CaAl2O4 (space group Fd-3m), (100) surface plane
functional: r²SCAN
remark: may be polar
surface energy per unit area: 1.74 J/m2

Mg3WN4 (space group Pmn2_1)
functional: r²SCAN
elastic shear modulus: 62 GPa
Young's modulus E: 160 GPa

Er5Pt2Tl4 (space group Pbam), (041) surface
functional: r²SCAN
surface energy per unit area: 1.13 J/m2

Sc6Fe2Tl (space group Immm), (110) surface plane
functional: r²SCAN
work function: 3.51 eV

SrZn2O3 (space group Immm)
functional: r²SCAN
κL along the highest-κ direction at room temperature (r2SCAN, BTE): 5.01 W/m-K

chalcopyrite AgAlSe2
functional: r2SCAN+rVV10
κL along the highest-κ direction at room temperature (r2SCAN, BTE): 0.76 W/m-K

ScZnIn (space group P-62m)
functional: r²SCAN
crystallographic density Dx: 6.33 g/cm3
decomposition energy (negative if stable): 70 meV atom⁻¹
electronic density of states at the Fermi level N(EF): 0.70 per eV per atom

ilmenite-type MnSnO3 (space group R-3), temperature: 300, mass of: Sn, mass: 47.9
functional: Boltzmann equation in r2SCAN+U, with Sn's mass set to 47.9
mean fractional linewidth ⟨Γ/ω⟩ at room temperature from the phonon BTE (r2SCAN+U, one element assigned a different mass): 1.80 %
off-diagonal fraction of the phonon thermal conductivity at room temperature in an r2SCAN+U BTE calculation with the mass of one atomic species changed: 4.00 %
four-phonon scattering fraction for heat-carrying phonons at room temperature (BTE, r2SCAN+U, one element's mass changed): 7.0 %
phonon mean free path at 50% cumulative lattice thermal conductivity at room temperature (BTE, r2SCAN+U, one element's mass changed): 51.4 nm